Calculated properties

Ga2Ge4O10(O2) [P-1, No. 2]
functional: DD-RSH-CAM with spin-orbit coupling
computed Eg: 6.8 eV

Ga2Te3 [Cc]
functional: G0W0 with spin-orbit coupling
computed Eg: 1.4 eV
measured: Ga2Te3 (F-43m): band gap = 1.3 eV

orthorhombic perovskite lanthanum yttrium oxide
functional: DD-r2SCANH with spin-orbit coupling
computed Eg: 7.3 eV

GeSi2S6 [C2/c, No. 15]
functional: HSE06
computed Eg: 2.8 eV